Computed values

We ran DFT-HSE06 on a neutral native fluorine interstitial in LiRuF$_6$ (P312) (24-atom supercell) and found that its calculated max. energy gap near E$_F$ is 2.599 eV, its calculated ε(lowest unoccupied) − ε(highest occupied) is 2.599 eV, its total spin magnetic moment of the cell is 8 Bohr magnetons and its maximum local spin moment is 2.274 Bohr magnetons.